Calculated properties

The etch step (*Ge)2(*SiCl)SiCl → the surface without it + SiCl2(g) (SiCl2 leaving, with its neighbour's Cl; Ge in place of two of the site's Si neighbours) on Si(100)-(2×1) surface with every surface dimer terminated by one Cl per atom (A = 1.18 nm² per surface cell) was studied in r²SCAN+rVV10 (remark: this method missed its lab check on barriers; for the first to leave a perfect terrace; the saddle may be that of another motion), where its E_act equals 4.73 eV, its Ea,reverse relative to an intermediate equals 0.99 eV and its overall barrier including desorption (largest rise from any state to a later one) equals 5.24 eV.

Within r²SCAN+rVV10, the reaction Mo(PhEt)2 → Mo(PhEt)* + PhEt (Mo(PhEt)2 = bis(ethylbenzene)molybdenum) on amorphous SiO2 surface bearing 4.1 OH groups per nm² (slab cell with a surface area of 1.45 nm²) (remark: this method missed its lab check on barriers; a lower path may exist; from a constrained structure, not a true saddle; one patch of a glass that a learned potential made; the slab has a lower form) is found to have a reaction barrier from the adsorbed state of 2.35 eV and a transition-state level, with the zero of energy at the separated reactants of 1.10 eV.